Computed values

Task: estimate the r2SCAN result for Pb replacing Ge in HfTaGe [I4/mmm] (substitution level 1/10).
Answer: density of states within about 0.4 eV of the Fermi energy 0.423 states/eV per atom

Task: estimate the PBEsol result for the neutral Sr vacancy in SrMg₂PtIn [I4mm] (25 atoms per supercell).
Answer: density of states within about 0.4 eV of the Fermi energy 0.468 states/eV per atom

Q: What does r²SCAN+SOC give for La₆Al₂O [Fm-3m]?
A: The density of states within about 0.4 eV of the Fermi energy is 0.972 states/eV per atom.

Task: estimate the LDA result for the neutral C vacancy in Hf₈C₂N₃ [C2/m] (26 atoms per supercell).
Answer: density of states within about 0.4 eV of the Fermi energy 0.489 states/eV per atom

Q: What does PBEsol give for Zn replacing Si (site 1 of 3) in Co₃Ni₂Si₁₀ [I4/mmm] (with 5% zinc)?
A: The density of states within about 0.4 eV of the Fermi energy is 0.279 states/eV per atom.

Task: estimate the PBEsol result for Pb replacing Ta in ditantalum nitride (Ta₂N) [P-31m] (substitution level 1/18).
Answer: density of states within about 0.4 eV of the Fermi energy 0.381 states/eV per atom

Q: What does SCAN give for Sn replacing Nb in L12 NbRh₃ (with 25% tin)?
A: The density of states within about 0.4 eV of the Fermi energy is 0.633 states/eV per atom.

Q: What does HSE06 give for neutral Al on the C site (next to 6 Nb) in TiNb₅Al₂C₄ [P-3m1] (48 atoms per supercell)?
A: The density of states within about 0.4 eV of the Fermi energy is 0.247 states/eV per atom.